formula  space group  method  remark  net magnetic moment μ [Bohr magnetons per atom]
ordered W0.25Mo1.75N3  Cm  DFT-r2SCAN  -  0.00
HoRhIrSi2  P4/nmm  DFT-r2SCAN  4f moments left out  0.00
KBe2F5  P321  DFT-r2SCAN  -  0.00
LiNiIn2  Fm-3m  r²SCAN+rVV10  -  0.00
Li2SrGe  Pmmn  DFT-PBE  -  0.00
Pd3As2Se2  P-3m1  DFT-r2SCAN  -  0.00
AlB2-type YB2  P6/mmm  DFT-PBE  -  0.00
Ca3Au4  R-3  DFT-PBE  -  0.00
BaLuScTe4  Pnma  r²SCAN+rVV10  -  0.00
PuPd2  I4/mmm  DFT-PBEsol  -  0.00
Eu2PBr  R-3m  r²SCAN+rVV10  -  3.50
NaCl-type scandium arsenide  -  DFT-PBE  -  0.00
BaZn2  Imma  DFT-r2SCAN  -  0.00
Sr2GaSbO6  Fm-3m  DFT (LDA)  -  0.00
BaAu2  P6/mmm  DFT-PBE  -  0.00
germanium monoxide  Pnma  r²SCAN+D4  -  0.00
ReAl12  Im-3  DFT-r2SCAN  -  0.00
Th4CN3  Pm-3m  DFT-PBE  -  0.00
K2Pt3Tl5  P6/mmm  DFT-r2SCAN  -  0.00
CaRuCdH6  F-43m  DFT-r2SCAN  -  0.00
HoNiC2  Amm2  DFT-r2SCAN  4f moments left out  0.00
strontium thioaluminate  I4/m  DFT-r2SCAN  -  0.00
SrY2O4  Fd-3m  DFT-r2SCAN  -  0.00
Ca2ZnTeO6  P21/c  DFT-r2SCAN  -  0.00